Computed values

formula; case; theory; remark; electron-impact TICS at 100 eV [Å²]; electron-impact TICS at 200 eV [Å²]; electron-impact TICS at 500 eV [Å²]; electron-impact TICS at 1000 eV [Å²]
gaseous OMCTS; name: octamethylcyclotetrasiloxane; binary-encounter-Bethe (BEB) theory on G0W0 levels//ωB97X-D3(BJ); not checked against measurements; 42.4; 33.7; 19.8; 12.0
gaseous NbCl4(NCO); name: tetrachloro(isocyanato)niobium; binary-encounter-Bethe (BEB) theory on G0W0 levels//ωB97X-D3(BJ); not checked against measurements; 21.6; 17.1; 10.1; 6.09
gaseous SiEt4; name: tetraethylsilane; binary-encounter-Bethe (BEB) theory on G0W0 levels//ωB97X-D3(BJ); not checked against measurements; 27.2; 21.1; 12.1; 7.28
gaseous ZrCl3(O2CH); name: trichloro(formato)zirconium; binary-encounter-Bethe (BEB) theory on G0W0 levels//ωB97X-D3(BJ); not checked against measurements; 18.3; 14.7; 8.70; 5.29
gaseous Me2SO2; name: dimethyl sulfone; binary-encounter-Bethe (BEB) theory on G0W0 levels//ωB97X-D3(BJ); not checked against measurements; 11.7; 9.69; 5.85; 3.59
gaseous NiCl2(NMe3); name: dichloro(trimethylamine)nickel; binary-encounter-Bethe (BEB) theory on G0W0 levels//ωB97X-D3(BJ); not checked against measurements; 20.3; 16.8; 10.3; 6.38
gaseous CrOBr2; name: dibromooxochromium; binary-encounter-Bethe (BEB) theory on G0W0 levels//ωB97X-D3(BJ); not checked against measurements; 12.4; 9.92; 5.91; 3.61
gaseous AlH2I; name: dihydridoiodoaluminium; binary-encounter-Bethe (BEB) theory on G0W0 levels//ωB97X-D3(BJ); not checked against measurements; 8.51; 6.07; 3.28; 1.92
gaseous B(iPr)Cl2; name: dichloro(isopropyl)borane; binary-encounter-Bethe (BEB) theory on G0W0 levels//ωB97X-D3(BJ); not checked against measurements; 16.6; 12.9; 7.43; 4.47
gaseous MoF5(NiPr2); name: (diisopropylamido)pentafluoromolybdenum; binary-encounter-Bethe (BEB) theory on G0W0 levels//ωB97X-D3(BJ); not checked against measurements; 28.2; 24.0; 14.9; 9.26
gaseous SOCl2; name: thionyl chloride; binary-encounter-Bethe (BEB) theory on G0W0 levels//ωB97X-D3(BJ); not checked against measurements; 10.8; 8.58; 5.03; 3.04
gaseous Nb(iPr)Cl4; name: tetrachloro(isopropyl)niobium; binary-encounter-Bethe (BEB) theory on G0W0 levels//ωB97X-D3(BJ); not checked against measurements; 26.2; 20.3; 11.7; 7.03
gaseous AlCl3(NCMe); name: (acetonitrile)trichloroaluminium; binary-encounter-Bethe (BEB) theory on G0W0 levels//ωB97X-D3(BJ); not checked against measurements; 18.6; 14.4; 8.24; 4.94
gaseous SnCl3(OSiMe3); name: trichloro(trimethylsiloxo)tin; binary-encounter-Bethe (BEB) theory on G0W0 levels//ωB97X-D3(BJ); not checked against measurements; 26.2; 20.4; 11.7; 7.06
gaseous SnOF2; name: difluorooxotin; binary-encounter-Bethe (BEB) theory on G0W0 levels//ωB97X-D3(BJ); not checked against measurements; 7.32; 6.36; 4.03; 2.52
gaseous InEtCl2; name: dichloro(ethyl)indium; binary-encounter-Bethe (BEB) theory on G0W0 levels//ωB97X-D3(BJ); not checked against measurements; 16.3; 13.0; 7.68; 4.68